Calculated properties

crystal & symmetry & system & functional & remark & result \\
\hline
amorphous gallium-zinc oxide (1:5 Ga:Zn) & - & O atom (neighbours Zn at 1.92 Å (which has 4 O), Zn at 1.92 Å (3 O), Zn at 1.99 Å (4 O), Zn at 2.08 Å (4 O)), defect-free, quenched sample 5, 1 eV broadening, energy scale calibrated to ZnO's measured peak & r2SCAN with a full core hole & not checked against measurements; a learned potential made the glass & height of the only peak in the O K-edge absorption cross-section 1.25 Mb \\
zincite (ZnO) & - & complex formed by a N dopant on an O site and a Si dopant on a Zn site, charge +1, Cs symmetry, local vibrational mode: the 2nd highest of 10 & HSE06 at r2SCAN's lattice & its lab check passed, but had no case like this & vibrational frequency in the harmonic approximation 784 cm⁻¹ \\
InP & F-43m & Fe on In's site at the P core of the 90° Shockley partial, Burgers vector 1/6⟨112⟩, line along ⟨110⟩, glide plane (111), core structure: glide set, with the double-period reconstruction, one defect per 16.7 Å of line & r²SCAN & - & nearest-neighbor distance of Fe in bulk, q = -1 2.38 angstrom; Lowdin charge of Fe, bulk defect in charge state -1 0.98 e; Hirshfeld μ(Fe), bulk site, charge state -1 3.34 μ_B \\
the aqueous cleavage of the Si-N bond of Si(OH)3-NHSi(OH)3 (a cluster model of silicon nitride) by H2F3⁻ & - & 3 further explicit waters, etchant at 1 mol/L, associative path & ωB97M-V/SMD//B3LYP-D4 & this method missed its lab check; the change with temperature is unreliable; ωB97M-V's Si-N barriers are far below those from measured etch rates & Gibbs energy of activation at 80 °C taken as the largest increase from the reactants or any preceding minimum 50.0 kJ/mol; log10 k (Eyring, per bond, k in s⁻¹, 80 °C, 1 M etchant) 5.5 \\
Ag(111) slab, initially bare, with Br surface coverage of 10.4 atoms per square nanometre & - & reaction HBr(g) → Br(surface) + 1/2 H2(g), 0.86 nm² cell & RPBE//r2SCAN+rVV10 & r2SCAN+rVV10 missed its lab check; a rebuilt layer, which a real surface needn't reach & average ΔE of reaction over the coverage range from zero to the present coverage -0.33 eV \\
pristine Mo(110) & - & band of the rock of CH3 bonded to Al (the lower in wavenumber of 2 such; one mode per cell) at the reacting site after the step AlHMe2 → AlMe2* + H*, 1.1 nm² cell & r2SCAN+rVV10 & such values missed their lab check in r2SCAN+rVV10; the product may have lower forms & vibrational frequency in the harmonic approximation 606 cm⁻¹; vibrational wavenumber in the harmonic approximation with hydrogen exchanged for deuterium 459 cm⁻¹ \\
surface reaction PF₃_ads → PF₂_ads + F_ads on single-crystal Pt(111) & - & - & harmonic transition-state theory on optB88-vdW//rev-vdW-DF2 & the same calculation in rev-vdW-DF2 missed its lab check on barriers & log10 of the forward rate constant in s⁻¹ at 200 °C -1.6; log10 of the forward rate constant in s⁻¹ at 300 °C 0.9; log10 of the forward rate constant in s⁻¹ at 400 °C 2.7; log10 of the backward rate constant in site⁻¹ s⁻¹ at 300 °C and unit coverages 9.6; log10 of the reactive sticking probability at 300 °C -1.4 \\
amorphous multicomponent oxide with In, Ga and Zn cations in a mole ratio of 3:1:1 & - & In atom (bonded to 6 O; 3.78 Å from the defect) at an O vacancy (charge +2; the missing O was bonded to 2 In and 1 Ga; nearest metals Ga at 2.1 Å, In at 2.2 Å, In at 2.3 Å, In at 3.2 Å and Zn at 3.3 Å) & HSE06 on r2SCAN geometries & such values missed their lab check, which had only other elements; a learned potential made the glass; includes a lasting rearrangement of the glass; the sign means little, as η is near 1 & C_Q (e²qQ/h) of ¹¹⁵In 107 MHz \\
non-crystalline GeS₂ & - & reaction S-S + H2 → S-H + H-S of one molecule with one S-S bond, mean over 2 typical bonds & r2SCAN+rVV10 & this method missed its lab check on reaction energies; a learned potential made the glass; many such bonds gave no path; at some sites it includes a lasting rearrangement of the glass & E(product) − E(empty glass) − E(free molecule) -0.82 eV \\
Si₃N₄ on the polar planes of GaN & - & N atom (bonded to 1 N at 1.52 Å, 2 Si at 1.90 to 1.92 Å and 1 Ga at 2.14 Å; 0.0 Å from the defect's centre; 1.4 Å into the amorphous Si3N4 from the interface at the Ga face (0001) of GaN) at an N dangling bond (backed by two Si and one Ga) (charge +1; 1.4 Å into the amorphous Si3N4 from the interface at the Ga face (0001) of GaN) in a stack & PBEsol ΔSCF on HSE06 geometries & atoms' shifts narrowly missed their lab check; one small model of the interface & N 1s BE shift vs. the same atom without the defect 1.77 eV; initial-state contribution to the N 1s core-level shift relative to the same atom without the defect 2.28 eV; N 1s ΔBE, final-state part (with defect minus without, same atom) -0.51 eV \\
Sb2Te3 & R-3m & tetradymite structure, in tension along [2-1-10], other stresses relaxed & optB88-vdW & past the first instability in r2SCAN+rVV10 & tensile Cauchy stress σ at a strain of 22.5% 6.08 GPa; tensile Cauchy stress σ at a strain of 25% 5.97 GPa; tensile Cauchy stress σ at a strain of 27.5% 5.08 GPa \\
gas-phase dissociative electron attachment e⁻ + BMe2(tBu) → BMe(tBu)⁻ + CH3 & - & - & ωB97M-V//ωB97X-D3(BJ) & not checked against measurements & thermodynamic threshold energy at 0 K 4.35 eV \\
monoclinic HfO₂ & P2₁/c, No. 14 & complex formed by a Ba dopant on a Hf site and a S dopant on an O site, in its lowest form at each charge & HSE06 & not checked against measurements & relaxation volume of the defect with charge 0 20.0 Å^3; slope of the defect formation energy versus biaxial strain in the (001) plane (tensile positive) for charge state 0 -481 meV/%; slope of defect formation energy vs. axial tensile strain, uniaxial stress in the [100] direction, q = 0 -155 meV/% \\
O-vacancy defect near the HfO₂(100) (orthorhombic)/SiO₂ (amorphous) interface & - & 1.9 Å into the amorphous SiO2 from interface 1, total charge 0, reaction: Si-Si + H2 → Si-H + H-Si & r2SCAN + harmonic transition-state theory & one path at one site in one model; may include a change elsewhere in the stack; the products have a lower arrangement; only H's modes are counted; no tunnelling; not checked against measurements & reverse-rate isotope ratio, H over D, at T = 125 °C 2.9; reverse-rate isotope ratio, H over D, at T = 400 °C 2.0 \\
polar orthorhombic (Pca21) Hf0.5Zr0.5O2 with Sn on 6.25% of the cation sites & - & (001) film at 0% biaxial strain, one quasi-random Hf15Zr15Sn2O64 cell, lowest unconstrained path found for polarization reversal in 32 formula units & HSE06 on r2SCAN+rVV10 geometries & - & computed electronic band gap (at the transition state) 5.39 eV \\
a free-standing (0001) film of 7 cation layers cut from wurtzite (P63mc) AlN & - & 2×2 cell, with 3 × (OH⁻ added on the positive face and H⁺ added on the negative face), doped with 1 Lu for Al per 33 Å² cell, dopants in the outermost cation layer at the polarization's positive face & r2SCAN+rVV10 & not checked against measurements; includes a lasting rearrangement of the host & solution energy (taking up rock-salt LuN and giving off wurtzite AlN) -0.992 eV per Lu \\
gaseous BOCl & - & name: chlorooxoboron & G0W0@ωB97X-D3(BJ)//ωB97X-D3(BJ) & - & binding energy of occupied level 1, counted from the highest, with levels of like energy grouped 12.9 eV; binding energy of occupied level 2, counted from the highest, with levels of like energy grouped 14.8 eV; binding energy of occupied level 3, counted from the highest, with levels of like energy grouped 15.2 eV; binding energy of occupied level 4, counted from the highest, with levels of like energy grouped 17.6 eV \\
SiO₂(101) (α-cristobalite, 4.9 single silanols/nm²) & - & reaction OH* + AcOH → OAc* + H2O (surface group's replacement), 1.63 nm² cell & HSE06-D3(BJ)//r2SCAN+rVV10 & - & E_LUMO − E_vac of the slab after reaction, with any gaseous byproduct removed -1.31 eV \\
tungstenite (WS₂) & P6₃/mmc, No. 194 & complex formed by a Mo dopant on a W site and interstitial H, 2H polytype, at the measured lattice, charge 0, Cs symmetry, local vibrational mode: the highest of 4, mainly a stretch of S-H & r²SCAN & rough, as the stretch pulls hard on its neighbours & H→D isotope shift of the defect's harmonic vibrational frequency -575.8 cm⁻¹; harmonic H/D frequency ratio with the defect's H replaced by D 1.397; Δω_harm (³²S → ³⁴S, one S at 1.40 Å from the defect H atom) -1.4 cm⁻¹ \\
LiF surface with (100) orientation & - & ligand transfer F* + SiCl(CH3)3 → Cl* + SiF(CH3)3, which hands Cl to a top Li atom (originally bonded to 5 F), 1.18 nm² cell & rev-vdW-DF2//r2SCAN+rVV10 & r2SCAN+rVV10 missed its lab check on barriers & activation energy E_a, referenced to the adsorbed state 1.35 eV; relative energy of the transition state, with the separated reactants as zero 1.07 eV; reverse activation barrier relative to the adsorbed products 0.56 eV \\
amorphous In-Zn oxide (In:Zn = 5:1) & - & Zn atom (bonded to 4 O at 1.93 to 2.11 Å), defect-free, quenched sample 5 & r2SCAN with semicore states & such values missed their lab check; a learned potential made the glass & ⁶⁷Zn quadrupolar coupling constant C_Q 13.8 MHz \\
the reaction Si2Cl6* → SiCl2SiCl3* + Cl* on Ni/Si-terminated NiSi(111) precovered with 1.9 dmap per nm² & - & 1.54 nm² cell, dmap: 1-dimethylamino-2-propoxide & optB88-vdW//rev-vdW-DF2 & the same calculation in rev-vdW-DF2 missed its lab check on clean surfaces' barriers; the layer has a lower arrangement that the search missed; the saddle is mainly another motion than the bond's breaking & barrier height from the adsorbed reactant to the transition state 0.35 eV; E_a,app (from the gas-phase reactant) -0.45 eV \\
diamond cubic Si & Fd-3m & Au on Si's site next to interstitial vanadium (V, which isn't a vacancy), charge 0, spin 1, about C3v symmetry, nucleus: Si with 4 Si at 2.36 to 2.42 Å and 1 V at 2.74 Å, 2.74 Å from the atom with the most spin, mean of 3 alike & PBEsol on HSE06 geometries & - & spin-up minus spin-down electron count in the atom's Voronoi cell 0.072 electrons \\
gaseous SOCl2 & - & name: thionyl chloride & binary-encounter-Bethe (BEB) theory on G0W0 levels//ωB97X-D3(BJ) & not checked against measurements & total electron ionization cross section at 12 eV 0.0685 Å²; total electron ionization cross section at 15 eV 1.20 Å²; total electron ionization cross section at 20 eV 3.62 Å²; total electron ionization cross section at 30 eV 7.21 Å²; total electron ionization cross section at 50 eV 10.3 Å²; total electron ionization cross section at 70 eV 11.0 Å² \\